Simulation summary

CGe2Pb3 [P3m1, No. 156] | PW91 | theoretical band gap 0.0 eV